DFT-PBEsol run on Nb [Im3̄m], randomly placed interstitial F atoms, 6.0 for every 100 atomic sites of the perfect crystal finished: minimum interatomic distance r_min for F-F pairs = 2.27 Å, smallest separation between any fluorine atom and its nearest niobium neighbour = 2.05 Å, minimum interatomic distance r_min for Nb-Nb pairs = 2.59 Å